At the GGA-PBEsol level, LuScNi2Al4 (C2/m) (2:2 superlattice) shows a density of states within about 0.4 eV of the Fermi level of 0.444 states/eV per atom. According to vdW-DF-C09, HfZrGe2Se8 (I-4) has a density of states within about 0.4 eV of the Fermi level of 0.296 states/eV per atom. At the HSE06 level, Mg2RuAg (P4/mmm) shows a density of states within about 0.4 eV of the Fermi level of 0.342 states/eV per atom, a shear modulus (Hill average) of 56.16 GPa, a Young's modulus (Hill average) of 142.1 GPa, an elastic constant C11 of 169.4 GPa, an elastic constant C12 of 61.38 GPa and an elastic constant C13 of 74.50 GPa. According to rSCAN, Mg2YSiGe (Cmmm) (1:1 superlattice) has a density of states within about 0.4 eV of the Fermi level of 0.406 states/eV per atom. According to r²SCAN, Sc4BC (P-4m2) (2:2 superlattice) has a density of states within about 0.4 eV of the Fermi level of 0.860 states/eV per atom. At the GGA-PBEsol level, ScTiRuCo (P4mm) shows a density of states within about 0.4 eV of the Fermi level of 0.509 states/eV per atom, a spin polarisation near the Fermi level of 5.62 % and a largest spin moment on one atom of 0.326 μB. According to BEEF-vdW, Sc2TeSe (R3m) has a density of states within about 0.4 eV of the Fermi level of 0.508 states/eV per atom. At the WC level, NiSnN2 (I-42d) shows a density of states within about 0.4 eV of the Fermi level of 0.697 states/eV per atom.